Calculated properties

| crystal | space group | case | functional | remark | result | experiment |
|---|---|---|---|---|---|---|
| InMnSn | P4/nmm | - | PBEsol | - | electronic density of states near the Fermi level (within about 0.2 eV) 0.614 states/eV per atom; isotropic shear modulus μ (Hill approximation) 38.53 GPa; E_VRH 96.04 GPa; elastic constant C11 98.69 GPa; elastic constant C12 40.11 GPa; elastic constant C13 35.13 GPa | - |
| AuCTaTi | R3m, no. 160 | - | r2SCAN | - | E_form -0.65 eV per atom | - |
| AgNO3 (lunar caustic) | R-3c, no. 167 | +3% shear strain between [0001] and [11-20] | PBEsol | - | direction-averaged optical dielectric constant 4.079; directionally averaged long-wavelength refractive index 2.020 | unstrained AgNO3 (Pbca): refractive index = 1.744 (293 K) |
| Cu2Ir | P-3m1, no. 164 | - | LDA | - | electronic density of states near the Fermi level (within about 0.2 eV) 0.706 states/eV per atom; mean Fermi speed 4.215 10⁵ m/s | - |
| AuKSe2 | P4/mbm, no. 127 | - | r2SCAN+D3(BJ) | - | softest optical mode frequency at q = 0 (negative if unstable) 23.46 cm^-1 | - |
| Gd4O4SSe | C2/m, no. 12 | - | HSE06 | - | volume per atom 17.6 Å^3/atom | - |
| Sc3Sb2Se | P-3m1 | - | SCAN | - | electronic density of states near the Fermi level (within about 0.2 eV) 0.352 states/eV per atom | - |
| Rb2ZrClI2Br3 | Fmm2 | - | r2SCAN+rVV10+SOC | doubtful: the cell and its end members may not have kept one structure | E_mix (ref. Rb2ZrClBr5 and Rb2ZrClI5, both I4mm) 3.972 meV/atom | - |
| As3Be4K | P4/mmm, no. 123 | - | HSE06 | - | computed band-gap energy 1.04 eV | - |
| HfNbMo2C4 | Cmmm | - | HSE03 | - | electronic density of states near the Fermi level (within about 0.2 eV) 0.392 states/eV per atom | - |
| AlGaInP3 | Imm2, no. 44 | - | DD-r2SCANH | - | computed band-gap energy 2.41 eV | - |
| AlPdRh2 | P4/mmm, no. 123 | - | r2SCAN | - | electronic density of states near the Fermi level (within about 0.2 eV) 0.717 states/eV per atom; mean Fermi speed 4.560 10⁵ m/s | - |
| Ba2SiF8 | C2/m | - | r2SCAN+D3(BJ) | - | average electron effective mass 0.60 m_e | - |
| Cs2HgTe2 | I4/mmm, no. 139 | - | r2SCAN+D3(BJ) | - | average electron effective mass 0.42 m_e | - |
| ordered Si0.75Sn0.25 | I4/mmm, no. 139 | - | r2SCAN | - | computed band-gap energy 0.00 eV | - |
| ordered ZnW0.5Mo0.5N2 | P-6m2, no. 187 | - | PBEsol | doubtful: the gap is so narrow that the bands may be inverted | average electron effective mass 0.47 m_e | - |